Calculated properties

r2SCAN+rVV10 with HSE06 band edges gives a WSeS/ZrSSe heterobilayer a ΔEc (WSeS relative to ZrSSe) of 0.925 eV.
r2SCAN+rVV10 with HSE06 band edges predicts that a HfSeS/WSeS heterobilayer has a ΔEc (HfSeS relative to WSeS) of -0.725 eV.
r2SCAN+rVV10 with HSE06 band edges gives a ZrSe3/PdSe2 heterobilayer a ΔEc (ZrSe3 relative to PdSe2) of -0.876 eV.
r2SCAN+rVV10 with HSE06 band edges predicts that a Cu2WS4/GaGeTe heterobilayer has a ΔEc (Cu2WS4 relative to GaGeTe) of -0.069 eV.